rev-vdW-DF2 run on otherwise H-covered Si(110), band of the rock of GeH3 bonded to Ge (2 modes per cell) at the reacting site before the step GeH3* → GeH* + H2(g) (at two bonded surface atoms (Ge-GeH3 and Ge-H)), 1.3 nm² cell finished: intensity-weighted centroid of the harmonic frequencies = 447 cm-1
rev-vdW-DF2 run on SiO2 (amorphous, surface OSiMe3: 2.1 nm⁻², surface OH: 2.1 nm⁻²), band of the antisymmetric Si-O stretch of O bonded to two Si (the 2nd highest in wavenumber of 3 such; one mode per cell), cell area 1.5 nm² (remark: such values missed their lab check in r2SCAN+rVV10; one small patch, and a learned potential made the glass) finished: wave number (harmonic) = 1040 cm-1